amorphous form of InGaZnO4, Ga atom (neighbours O at 1.83, 1.85 and 1.90 Å; H at 1.58 Å; nearest metal Ga at 3.09 Å; 1.58 Å from the defect) at an O vacancy holding one H (charge +1; as H on metal; the missing O was bonded to 1 In and 3 Ga; nearest metals Ga at 2.0 Å, Ga at 2.3 Å, Ga at 2.4 Å, In at 2.5 Å and Ga at 3.7 Å) by r²SCAN ΔSCF (remark: not checked against measurements; a learned potential made the glass; without the cell's charged background, about 0.2 eV higher per unit of positive charge) => core-level Ga 2p binding-energy shift (relative to its element's mean in the defect-free film) -0.04 eV